compound & space group & theory & remark & largest atomic magnetic moment [Bohr magnetons] & magnetization [T] & E(lowest non-FM order) − E(FM) [meV per magnetic atom] \\
\hline
Ag2ZnRuO4 & C2/m & DFT-r2SCAN & the magnetic order is undecided & 0.51 & 0.00 & -1 \\